DFT results

1. orthorhombic InRuZr(001) surface [Cmcm], 11.0 Å film: hybrid DFT (HSE06) electronic DOS in a window of about ±0.2 eV centered on the Fermi energy 0.736 states/eV per atom
2. orthorhombic ScLuS₂Br₂ [Pmm2], two-dimensional crystal, 1 layer: r²SCAN+D3(BJ) (remark: doubtful) m_h* (harmonic average over directions) 0.472 m₀